Calculated properties

DFT-HSE06 gives H3O2 in #15 a calculated bandgap energy of 6.3 eV.
DFT-r2SCAN gives Sn4Cu2Y3 in #12 a bulk modulus B0 of 78 GPa.
r²SCAN+rVV10 shifted to the HSE06 gap predicts that IrBaCl6 in #15 has a RI (long-wavelength limit) of 2.36, an optical dielectric constant of 5.59, a n(589 nm) of 1.41, a long-wavelength birefringence of 0.591, a double refraction for 589 nm light of 0.900 and a direct optical absorption onset E_onset at 1 μm⁻¹ of 1.25 eV.
DFT-r2SCAN predicts that Sr4V2O21Se6 in #43 has a hull distance of 0.0 meV atom⁻¹, an energy of cohesion of 4.69 eV per atom and a density of 4.22 g/cm³.